Simulation summary

Formula  Symmetry  System  Functional  Remark  Result  lab value
UPd₂Al₃  P6/mmm  neutral aluminum-site vacancy, 36-atom supercell, elemental reference states  GGA-PBEsol  not the ground state  E$_{form}$ 1.87 eV  -
MnFe2Ni3  Amm2  -  PET-OMat-S (machine-learned potential)  -  formation energy -0.01 eV per atom  -
TaNb$_3$V$_2$C$_3$  P3m1  neutral Ta vacancy, 36 atoms/cell  r2SCAN meta-GGA  -  mean outward relaxation of the nearest neighbours around the defect 0.058 Å; greatest distance moved by any host atom 0.093 Å  -
Rb$_2$AgVSe$_4$  Fddd  substitutional W on the vanadium site, site fraction 1/4  r2SCAN meta-GGA  -  lattice parameter along the a axis 6.059 Å; unit-cell parameter b 13.92 Å; c lattice constant 24.17 Å; doped-site bond distance d$_{avg}$, averaged over the 4 nearest neighbours 2.349 Å; volumetric strain based on volume per atom 1.185 %  -
Y$_4$In$_5$Se$_3$  C2/m  -  r2SCAN meta-GGA  -  atomic volume 25.2 Å³ per atom  -
Ag$_5$Cu$_2$ (11$\bar{2}$0) surface  R$\bar{3}$m  5.6 Å thick film  r2SCAN meta-GGA  -  E$_{vac}$ − E$_F$ 4.15 eV  -
Sc$_3$In$_3$Ga$_2$N$_8$  C2/m  substitutional P on the N site (site 5 of 5), site fraction 1/24  HSE06 hybrid DFT  doubtful: it includes the strain energy of another functional's geometry  substitution energy E$_{sub}$ 2.35 eV  -
La$_3$Rh$_2$NiSn$_3$  P$\bar{6}$2m  -  GGA-PBEsol  -  formation energy -0.83 eV per atom  -
AgBC$_4$N$_4$  P$\bar{4}$3m  substitutional Sb on the B site, site fraction 1/4  GGA-PBEsol  -  substitution energy E$_{sub}$ 3.95 eV  -
Ti$_2$Cu$_3$Al$_3$  Pmmm  neutral Cu on the Ti site, 32 atoms/cell  r2SCAN meta-GGA  -  mean outward relaxation of the nearest neighbours around the defect -0.038 Å; greatest distance moved by any host atom 0.099 Å  -
NbV$_5$Fe$_2$  I4/mmm  -  MACE-MPA-0 (machine-learned potential)  -  atomic volume 13.5 Å³ per atom  -
MgO (11$\bar{2}$0) surface  P6$_3$mc  8.1 Å thick film  GGA-PBEsol  -  ionization energy 5.55 eV  MgO (Fm-3m): ionisation energy = 6.7 eV (MIES)